## Ni$_{2}$PtMn (R-3m)
DFT (PBEsol) results
remark: not the ground state; doubtful
density of states within about 0.2 eV of the Fermi level: 1.493 states/eV per atom

## NiRu$_{5}$Ti$_{4}$ (P4/mmm)
r2SCAN meta-GGA results
density of states within about 0.2 eV of the Fermi level: 0.475 states/eV per atom
spin polarisation near the Fermi level: -16.06 %
largest spin moment on one atom: 1.014 μB

## V$_{3}$S$_{4}$Se$_{2}$ (P-3m1), +1.5% strain applied along the [11-20] axis
DFT-LDA results
density of states within about 0.2 eV of the Fermi level: 0.787 states/eV per atom
largest spin moment on one atom: 0.035 μB

## Pt$_{3}$IrGeSi$_{3}$ (R3), at 4.5 gigapascals
revPBE results
density of states within about 0.2 eV of the Fermi level: 0.255 states/eV per atom

## TaHfCN (P3m1)
SCAN results
density of states within about 0.2 eV of the Fermi level: 0.611 states/eV per atom
mean Fermi velocity: 3.355 10⁵ m/s

## NiCoB$_{2}$ (Amm2), +3% biaxial strain in (001), no Poisson relaxation
BLYP results
density of states within about 0.2 eV of the Fermi level: 0.551 states/eV per atom
mean Fermi velocity: 3.135 10⁵ m/s

## IrLaGe$_{3}$ (I4mm), at 2 gigapascals
DFT-LDA results
density of states within about 0.2 eV of the Fermi level: 0.304 states/eV per atom

## Ga$_{3}$Sb$_{2}$As (P3m1)
WC results
remark: doubtful
density of states within about 0.2 eV of the Fermi level: 0.031 states/eV per atom